Computed values

Ta₄Pt [#166] | MS1 | atomic volume: 17 A^3/atom